Calculated properties

the beryllium–lutetium neutral-atom pair in isolation (lowest potential curve found, separated-atom asymptote set to zero) was studied in scalar-relativistic MP2 (remark: not checked against measurements), where its interatomic potential at 0.15 Å equals 8510.8 eV, its interatomic potential at 0.2 Å equals 4699.6 eV, its interatomic potential at 0.25 Å equals 2838.7 eV, its interatomic potential at 0.3 Å equals 1842.6 eV, its interatomic potential at 0.35 Å equals 1253.3 eV and its interatomic potential at 0.4 Å equals 875.6 eV.

Within scalar-relativistic PBE0, the copper–barium neutral-atom pair in isolation (lowest potential curve found, separated-atom asymptote set to zero) (remark: not checked against measurements) is found to have an interatomic potential at 1.3 Å of 41.23 eV, an interatomic potential at 1.4 Å of 26.74 eV, an interatomic potential at 1.5 Å of 17.29 eV, an interatomic potential at 1.6 Å of 11.10 eV, an interatomic potential at 1.8 Å of 4.394 eV and an interatomic potential at 2 Å of 1.421 eV.